First-principles data

| Compound | Space group | Method | Result |
|---|---|---|---|
| Ba2ZrOSe3 | Immm, No. 71 | r2SCAN+rVV10 | cell volume per atom 27 Å³/atom |
| Sr2MnAu3Sb4 | P-4m2, No. 115 | r2SCAN+rVV10 | absolute value of the spin moment μS at the Mn site (SOC included) 4.12 μ_B |
| Na2CaPuBr8 | P2/m, No. 10 | r2SCAN+U | absolute value of the spin moment μS at the Pu site (SOC included) 3.84 μ_B; total spin magnetization with SOC 3.88 μB per formula unit |
| FrMg4P3 | P4/mmm, No. 123 | r2SCAN+rVV10 | conduction-band density-of-states effective mass 0.35 mₑ; conduction-band effective DOS at room temperature 5.2e+18 cm⁻³; energy distance from the lowest conduction band to the next 0.64 eV; hole effective mass mp* 1.4 mₑ; m*_DOS,h 3.0 mₑ; valence-band effective DOS at room temperature 1.3e+20 cm⁻³ |